Q: What does DFT-r2SCAN give for an O atom (bonded to 3 In and 1 Ga; 2.48 Å from the defect) at interstitial H (charge -1; as H on metal; nearest metals In at 1.8 Å, In at 1.9 Å, Ga at 2.8 Å, Ga at 3.2 Å and In at 3.5 Å) in amorphous In-Ga oxide (In:Ga = 3:1) (remark: such values missed their lab check; a learned potential made the glass; usually not the lowest form at this charge)?
A: The ¹⁷O quadrupolar coupling constant C_Q is 2.40 MHz and the asymmetry parameter η of the electric field gradient tensor is 0.52.

Q: What does DFT (LDA) give for Zn/Sn co-substituted wurtzite GaN with cation-site fractions of 4.17% Zn and 4.17% Sn (stress-free, one quasi-random Ga44Zn2Sn2N48 cell) (remark: not checked against measurements)?
A: The a lattice parameter is 3.168 angstrom and the lattice constant c is 5.164 angstrom.

Task: estimate the r²SCAN+rVV10//rev-vdW-DF2 result for PF3 on Rh(111) (remark: the same calculation in rev-vdW-DF2 missed its lab check on binding energies; the slab's lower magnetic state isn't used).
Answer: Gibbs adsorption energy within the harmonic approximation at 200 °C and 10 Pa -1.00 eV, Gibbs adsorption energy within the harmonic approximation at 300 °C and 10 Pa -0.75 eV and Gibbs adsorption energy within the harmonic approximation at 400 °C and 10 Pa -0.50 eV

Q: What does HSE06 (relaxed in HSE06) give for hydrogen interstitial defect in amorphous In-Ga-Zn oxide of metal composition In:Ga:Zn = 3:2:1 (174-atom sample no. 6, Fermi level at the conduction band minimum, against ½H2) (remark: a learned potential made the glass; not checked against measurements)?
A: The formation energy E^f[X^q] of the lowest-energy site, q = +1 is -1.15 eV, the defect formation energy at the lowest-energy site (q = -1, only the hydride counted for q = -1) is 0.79 eV and the formation energy of a hydroxyl with two nearby trapped electrons at the most stable site in charge state -1 is 0.05 eV.

Task: estimate the one-shot HSE06 on r²SCAN+rVV10 orbitals and geometries result for a free-standing (111) film of 5 cation layers cut from polar orthorhombic (Pca21) Hf0.5Zr0.5O2 (polar axis c, Hf and Zr in alternate planes, 1×2 cell, with 1 × (OH⁻ added on the positive face and H⁺ added on the negative face) per 91 Å² cell) (remark: not checked against measurements; includes the effect of the field from its faces' net charge).
Answer: surface excess energy per unit area relative to the parent crystal and gaseous H2O at 0 K, averaged over both sides 1.087 J/m², excess energy over the bulk monoclinic (P21/c) polymorph and free H2O molecules at 0 K 374.1 meV per cation and adsorption energy ΔE_ads of H2O on the bare slab, normalized per pair of surface charges added (negative if stabilizing) -2.357 eV

Q: What does r²SCAN+rVV10//rev-vdW-DF2 give for the reaction Ti(N(CH3)2)* → Ti* + N(CH3)2* on Si-terminated C49-TiSi2(021) (axes a < c < b) (remark: this method puts whole depositions too far uphill)?
A: The reaction energy with each species adsorbed separately is 0.20 eV.

Q: What does RPBE at r²SCAN's lattice give for C at an interstitial site (C_i) in zinc-blende SiGe (an ordered alloy, charge -1, Cs symmetry, local vibrational mode: the 3rd highest of 3, mostly of atoms other than the defect's C)?
A: The vibrational wavenumber in the harmonic approximation using a cell with 64 sites and a single k point is 480 cm⁻¹.

Q: What does r²SCAN-D4//PBE0-D3(BJ) give for the gas-phase reaction Hf(vinyl)(NMe2)3 → HfH(NMe2)3 + C2H2 (remark: not checked against measurements; the saddle lies below the separated products)?
A: The one-step enthalpy of the transition state relative to the reactants at 298 K is 191.3 kJ mol⁻¹.